Calculated properties

Calculations on gaseous TeF6 (name: tellurium hexafluoride) with binary-encounter-Bethe (BEB) theory on G0W0 levels//ωB97X-D3(BJ) (remark: this method missed its lab check) yield a maximum total electron-impact ionization cross section of 9.84 Å².
With binary-encounter-Bethe (BEB) theory on G0W0 levels//ωB97X-D3(BJ), we obtain for gaseous SiMe3(NCO) (name: (isocyanato)trimethylsilane) (remark: this method missed its lab check) a maximum total electron-impact ionization cross section of 17.1 Å².
Calculations on gaseous ZnMe2(PH3) (name: dimethyl(phosphine)zinc) with binary-encounter-Bethe (BEB) theory on G0W0 levels//ωB97X-D3(BJ) (remark: this method missed its lab check) yield a maximum total electron-impact ionization cross section of 14.9 Å².
With binary-encounter-Bethe (BEB) theory on G0W0 levels//ωB97X-D3(BJ), we obtain for gaseous PMe2(OtBu) (name: (tert-butoxy)dimethylphosphine) (remark: this method missed its lab check) a maximum total electron-impact ionization cross section of 23.7 Å².
With binary-encounter-Bethe (BEB) theory on G0W0 levels//ωB97X-D3(BJ), we obtain for gaseous YCl2(SH) (name: dichloro(sulfanyl)yttrium) (remark: not checked against measurements) a maximum total electron-impact ionization cross section of 15.6 Å² and a position of the maximum in the electron ionisation cross-section of 64 eV.
Calculations on gaseous Bi(NH2)2 (name: diamidobismuth) with binary-encounter-Bethe (BEB) theory on G0W0 levels//ωB97X-D3(BJ) (remark: this method missed its lab check) yield a maximum total electron-impact ionization cross section of 11.2 Å².
Calculations on gaseous SiCl(OMe)2 (name: chlorodimethoxosilicon) with binary-encounter-Bethe (BEB) theory on Hartree-Fock orbitals with an ωB97M-V threshold (remark: this method missed its lab check) yield a maximum total electron-impact ionization cross section of 13.9 Å².
Calculations on gaseous Al(SH)3 (name: tris(sulfanyl)aluminium) with binary-encounter-Bethe (BEB) theory on Hartree-Fock orbitals with an ωB97M-V threshold (remark: this method missed its lab check) yield a maximum total electron-impact ionization cross section of 14.5 Å².
With binary-encounter-Bethe (BEB) theory on Hartree-Fock orbitals with an ωB97M-V threshold, we obtain for gaseous BrF2 (name: bromine difluoride) (remark: this method missed its lab check) a maximum total electron-impact ionization cross section of 5.16 Å².
With binary-encounter-Bethe (BEB) theory on G0W0 levels//ωB97X-D3(BJ), we obtain for gaseous Cu(CO)2 (name: dicarbonylcopper) (remark: not checked against measurements) a maximum total electron-impact ionization cross section of 10.1 Å² and a position of the maximum in the electron ionisation cross-section of 96 eV.
With binary-encounter-Bethe (BEB) theory on G0W0 levels//ωB97X-D3(BJ), we obtain for gaseous CuCl(PH3) (name: chloro(phosphine)copper) (remark: not checked against measurements) a maximum total electron-impact ionization cross section of 11.4 Å² and a position of the maximum in the electron ionisation cross-section of 86 eV.
Calculations on gaseous HfCpH3 (name: (cyclopentadienyl)trihydridohafnium) with binary-encounter-Bethe (BEB) theory on G0W0 levels//ωB97X-D3(BJ) (remark: not checked against measurements) yield a maximum total electron-impact ionization cross section of 17.8 Å² and a position of the maximum in the electron ionisation cross-section of 68 eV.